DFT results

gaseous SnCl3(OtBu)⁻, doublet, anion of: (tert-butoxo)trichlorotin
functional: ωB97X-D3(BJ)
largest ∠Cl–Sn–O: 103 deg